[r2SCAN+SOC] triclinic C10H10ClN3O2S in P-1, triclinic: spin splitting ΔE_VB = 0.00 meV, valence-band spin-splitting constant = 0.00 eV Å, spin splitting of the conduction band = 0.00 meV, conduction-band spin-splitting coefficient α = 0.00 eV Å
[r2SCAN+SOC] rhombohedral YAc(CN2)3 in R3, rhombohedral: spin splitting ΔE_VB = 28 meV, spin splitting of the conduction band = 2 meV, conduction-band spin-splitting coefficient α = 0.06 eV Å
[r2SCAN+SOC] monoclinic C8H20F4O4Te in P21, monoclinic: spin splitting ΔE_VB = 0.00 meV, spin splitting of the conduction band = 22 meV
[r2SCAN+SOC] orthorhombic Y3InO6 (yttrium indium oxide) in Cmc21, orthorhombic: spin splitting ΔE_VB = 11 meV, spin splitting of the conduction band = 0.00 meV
[r2SCAN+SOC] C16H8Cl2Cu2N4O2 in P-1: spin splitting ΔE_VB = 0.00 meV, valence-band spin-splitting constant = 0.00 eV Å, spin splitting of the conduction band = 0.00 meV, conduction-band spin-splitting coefficient α = 0.00 eV Å
[r2SCAN+SOC] monoclinic K4Ge2O[B4O8(OH)]2 in C2/c, monoclinic: spin splitting ΔE_VB = 0.00 meV, valence-band spin-splitting constant = 0.00 eV Å, spin splitting of the conduction band = 0.00 meV, conduction-band spin-splitting coefficient α = 0.00 eV Å
[r2SCAN+SOC] tetragonal Pb6(BAs4O16)(AsO4) in P-4, tetragonal: spin splitting ΔE_VB = 4 meV, spin splitting of the conduction band = 6 meV
[r2SCAN+SOC] hexagonal WSeS (tungsten sulfoselenide) in P-6m2, hexagonal: spin splitting ΔE_VB = 430 meV, spin splitting of the conduction band = 23 meV